DFT results

(010)-oriented W2MoGe3Si3 surface in Cm, 4.6 Å thick film; PBE; work function: 4.51 eV